| crystal | space group | functional | result |
|---|---|---|---|
| HfNZr3 | No. 8 | r²SCAN | ρλ figure of merit along the worst transport axis 82.9 ×10⁻¹⁶ Ω m² |
| In2SeTe | No. 141 | r2SCAN+rVV10 | ρλ figure of merit along the worst transport axis 15.0 ×10⁻¹⁶ Ω m² |
| Ag3Mg9Sr | No. 12 | r²SCAN | ρλ figure of merit along the worst transport axis 15.5 ×10⁻¹⁶ Ω m² |
| AgO2Pd | No. 47 | r²SCAN | ρλ figure of merit along the worst transport axis 52.0 ×10⁻¹⁶ Ω m² |
| Ir2PdZn9 | No. 123 | r²SCAN | ρλ figure of merit along the worst transport axis 15.6 ×10⁻¹⁶ Ω m² |
| CrPd6Te | P4/mmm | r²SCAN | ρλ figure of merit along the worst transport axis 18.5 ×10⁻¹⁶ Ω m² |
| NbPt4Rh4 | No. 139 | r²SCAN | ρλ figure of merit along the worst transport axis 8.47 ×10⁻¹⁶ Ω m² |
| Y2RhPt3Al4 | P-4m2 | r²SCAN | ρλ figure of merit along the worst transport axis 22.4 ×10⁻¹⁶ Ω m² |
| Al3Co | No. 194 | r²SCAN | ρλ figure of merit along the worst transport axis 24.6 ×10⁻¹⁶ Ω m² |
| Cr2Ir3Rh3 | No. 6 | r²SCAN | ρλ figure of merit along the worst transport axis 14.5 ×10⁻¹⁶ Ω m² |
| Pt2Se2Y7 | No. 44 | r²SCAN | ρλ figure of merit along the worst transport axis 158 ×10⁻¹⁶ Ω m² |
| dinickel phosphide | No. 189 | r²SCAN | ρλ figure of merit along the worst transport axis 13.4 ×10⁻¹⁶ Ω m² |
| CInNb3 | No. 63 | r²SCAN | ρλ figure of merit along the worst transport axis 27.1 ×10⁻¹⁶ Ω m² |
| Ag2LaMg4 | No. 136 | r²SCAN | ρλ figure of merit along the worst transport axis 25.1 ×10⁻¹⁶ Ω m² |
| MnCo3Zn | Cmcm | r²SCAN | ρλ figure of merit along the worst transport axis 15.7 ×10⁻¹⁶ Ω m²; degree of spin polarization of the current 75 % |
| AuCo4Sc5 | No. 123 | r²SCAN | ρλ figure of merit along the worst transport axis 80.0 ×10⁻¹⁶ Ω m² |